monoclinic ZrO2 (space group P21/c), S on O's site, on the O site with 3 Zr neighbours at a mean 2.09 Å, net spin 0 μB at charge +6 and 1 μB at charge +5, in a metastable form at charge +5 by DD-r²SCAN (remark: it has rearranged away from the named sites; one charge is never the lowest (negative U); an unsure charge correction; such values missed their lab check) -> vertical photoionization energy (electron release from charge +5) 2.58 eV
L12 Al3Sc, Ge replacing Al by DFT-PBEsol (remark: not checked against measurements) -> relaxation volume -0.8 Å³, slope of the formation energy with tensile biaxial strain in the (001) plane (minimum over orientations) 1 meV/%, slope of the formation energy with tensile biaxial strain in the (001) plane (maximum over orientations) 21 meV/%, slope of the formation energy with tensile strain under uniaxial stress along [100] (minimum over orientations) -8 meV/%, slope of the formation energy with tensile strain under uniaxial stress along [100] (maximum over orientations) 9 meV/%